Simulation summary

DFT-HSE06 run on Ag10Si4O13 (P-1) finished: calculated smallest direct gap = 1.69 eV, calculated Eg (with SOC) = 1.62 eV